Computed values

nickel dihydroxide [#31] by r2SCAN+U+rVV10 => crystal density 4.19 g/cm³, energy above the convex hull of competing phases 43 meV/atom [expt.: Ni(OH)2 (β, P-3m1): density = 3.946 g/cm³]
radium bromide [#136] by r2SCAN+rVV10 => crystal density 4.38 g/cm³, cohesion energy 3.89 eV per atom [expt.: RaBr2 (Pnma): density = 5.78 g/cm³]
EuSb2O4I [P4/mmm] by r2SCAN meta-GGA => crystal density 6.78 g/cm³, energy above the convex hull of competing phases 29 meV/atom, cohesion energy 4.32 eV per atom, DOS(EF) 0.42 per eV per atom
caesium dichloroiodide [#166] by r2SCAN+rVV10 => crystal density 4.01 g/cm³, energy above the convex hull of competing phases -52 meV/atom, cohesion energy 2.60 eV per atom [expt.: density = 3.86 g/cm³]
FeVO3(OH) [#9] by r2SCAN+U => crystal density 4.52 g/cm³, energy above the convex hull of competing phases 32 meV/atom
BiGeOsO6 [#149] by r2SCAN meta-GGA => crystal density 8.38 g/cm³, energy above the convex hull of competing phases 16 meV/atom, cohesion energy 4.89 eV per atom
UO2(OH) [Cm] by r2SCAN+rVV10 => crystal density 8.35 g/cm³, energy above the convex hull of competing phases 118 meV/atom, cohesion energy 6.04 eV per atom
O3-sodium titanium disulfide by r2SCAN meta-GGA => crystal density 3.05 g/cm³, energy above the convex hull of competing phases -57 meV/atom, cohesion energy 4.52 eV per atom, DOS(EF) 0.26 per eV per atom
TlCu2NbS4 [#40] by r2SCAN+rVV10 => crystal density 5.11 g/cm³, energy above the convex hull of competing phases -2 meV/atom, cohesion energy 4.44 eV per atom
CoFeO(PO4) [#15] by r2SCAN+rVV10 => crystal density 4.32 g/cm³, energy above the convex hull of competing phases 11 meV/atom, cohesion energy 5.41 eV per atom
Ir3Se3BrCl2 [P-1] by r2SCAN+rVV10 => crystal density 8.26 g/cm³, cohesion energy 4.34 eV per atom
plutonium oxychloride [#129] by r2SCAN meta-GGA => crystal density 8.90 g/cm³, energy above the convex hull of competing phases -114 meV/atom, cohesion energy 5.59 eV per atom [expt.: density = 8.81 g/cm³ (tetragonal, 293 K)]
iron(III) tantalate [#14] by r2SCAN+rVV10 => crystal density 7.55 g/cm³, energy above the convex hull of competing phases 25 meV/atom, cohesion energy 6.64 eV per atom
RbVSe2 [#2] by r2SCAN+rVV10 => crystal density 4.03 g/cm³, energy above the convex hull of competing phases 65 meV/atom, cohesion energy 3.93 eV per atom
Tl2CdBr4 [#4] by r2SCAN+rVV10 => crystal density 5.86 g/cm³, energy above the convex hull of competing phases 54 meV/atom, cohesion energy 2.67 eV per atom
silver sodium nitrite [#12] by r2SCAN meta-GGA => crystal density 3.33 g/cm³, energy above the convex hull of competing phases 154 meV/atom, cohesion energy 3.65 eV per atom [expt.: NaAg(NO2)2 (II, Fdd2): density = 3.26 g/cm³ (298 K)]
palladium dibromide [#166] by r2SCAN+rVV10 => crystal density 5.87 g/cm³, energy above the convex hull of competing phases 56 meV/atom, cohesion energy 2.81 eV per atom [expt.: PdBr2 (P21/c): cohesive energy = 2.47 eV per atom (heats of formation); PdBr2 (amorphous): density = 5.173 g/cm³ (288 K)]
LaLuNi4B4 [C2] by GGA-PBE => crystal density 7.82 g/cm³, energy above the convex hull of competing phases 36 meV/atom, cohesion energy 5.73 eV per atom, DOS(EF) 0.51 per eV per atom
lutetium(III) chloride [#167] by r2SCAN+rVV10 => crystal density 4.47 g/cm³, energy above the convex hull of competing phases 12 meV/atom, cohesion energy 4.71 eV per atom [expt.: LuCl3 (C2/m): density = 3.98 g/cm³ (given as specific gravity)]
Cs3Rb2OBr3 [P4/mmm] by r2SCAN+rVV10 => crystal density 3.76 g/cm³, cohesion energy 2.98 eV per atom
Mg2Mo3O8 [P63mc] by r2SCAN+U => crystal density 5.41 g/cm³, energy above the convex hull of competing phases 68 meV/atom
Ti2Al [#194] by r2SCAN meta-GGA => crystal density 4.13 g/cm³, energy above the convex hull of competing phases 5 meV/atom, cohesion energy 4.66 eV per atom, DOS(EF) 1.00 per eV per atom
CsLiPtS2 [#69] by r2SCAN+rVV10 => crystal density 5.67 g/cm³, energy above the convex hull of competing phases 118 meV/atom, cohesion energy 3.95 eV per atom
CdSnSBr2 [#63] by r2SCAN+rVV10 => crystal density 5.19 g/cm³, energy above the convex hull of competing phases -5 meV/atom, cohesion energy 3.01 eV per atom [expt.: CdSnSBr2 (orthorhombic): density = 5.227 g/cm³ (calculated from X-ray cell)]